Computed values

Al(CH3CH(CH2)CH3)2(iPr-amd) adsorbed on Al/Cu-terminated η2-CuAl(001) (axes b < c < a), iPr-amd: N,N'-diisopropylacetamidinate by detailed balance with unit sticking on rev-vdW-DF2 (remark: this method missed its lab check on binding energies; some starts fell apart, so it may be short-lived) → common logarithm of the desorption rate coefficient k_des in s⁻¹ at 200 °C 7.7, common logarithm of the desorption rate coefficient k_des in s⁻¹ at 300 °C 10.2, common logarithm of the desorption rate coefficient k_des in s⁻¹ at 400 °C 11.9
CH3CHCH2/Ti5Si3(0001) with mixed Si/Ti termination by detailed balance with unit sticking on rev-vdW-DF2 (remark: this method missed its lab check on binding energies; the program warned about an electronic state) → common logarithm of the desorption rate coefficient k_des in s⁻¹ at 200 °C -2.1, common logarithm of the desorption rate coefficient k_des in s⁻¹ at 300 °C 1.3, common logarithm of the desorption rate coefficient k_des in s⁻¹ at 400 °C 3.7
AlFI2 on aluminum-terminated D0₂₃-structured ZrAl3(110) by detailed balance with unit sticking on RPBE//rev-vdW-DF2 (remark: the same calculation in rev-vdW-DF2 missed its lab check on binding energies) → common logarithm of the desorption rate coefficient k_des in s⁻¹ at 200 °C -0.1, common logarithm of the desorption rate coefficient k_des in s⁻¹ at 300 °C 3.0, common logarithm of the desorption rate coefficient k_des in s⁻¹ at 400 °C 5.1
CH3CHCHC(CH3)O adsorbed on the Al-terminated NiAl(100) surface by detailed balance with unit sticking on r2SCAN+rVV10//rev-vdW-DF2 (remark: the same calculation in rev-vdW-DF2 missed its lab check on binding energies) → common logarithm of the desorption rate coefficient k_des in s⁻¹ at 200 °C -19.3, common logarithm of the desorption rate coefficient k_des in s⁻¹ at 300 °C -12.6, common logarithm of the desorption rate coefficient k_des in s⁻¹ at 400 °C -7.9